(101) surface of α-cristobalite SiO2 with 4.9 Q³ silanols/nm², band of the bend of OH bonded to Si (mixed with the Si-O stretch of OH bonded to Si; motion of the slab's own bonds; the higher in wavenumber of 2 such; 4 modes per cell) at the reacting site before the step O-SiMe3* + BCl3 → O-BCl2* + SiMe3Cl (earlier: SiMe3(NMe2) binds at O-H and loses NMe2 as HNMe2), 1.6 nm² supercell
functional: r2SCAN+rVV10
remark: not checked against measurements
absolute IR intensity A per cell (E-field perpendicular to the surface): 22 km/mol